First-principles data

Task: estimate the DFT-PBEsol result for Ba4ZrTiSn2O12 (space group I4/mmm).
Answer: density 6.689 g/cm³, mean distance to the nearest neighbour 2.201 Å, lattice constant a 5.818 Å, lattice constant c 16.39 Å, mean distance from Ti to its 6 nearest neighbours 1.991 Å and mean distance from Zr to its 6 nearest neighbours 2.099 Å